{"compound": "diamond-cubic Ge", "space_group": "Fd-3m, cubic", "system": "point defect H_i, charge state -1", "method": "GGA-PBEsol", "remark": "from a small supercell, whose images affect the defect strongly", "nearest-neighbor H–Ge distance [Å]": 1.71, "interatomic distance r between H and its 2nd–4th closest Ge atoms [Å]": 2.56, "d(H–Ge) for the 5th–7th nearest Ge atoms [Å]": 2.83, "d(H–Ge) for the 8th–10th nearest Ge atoms [Å]": 2.95}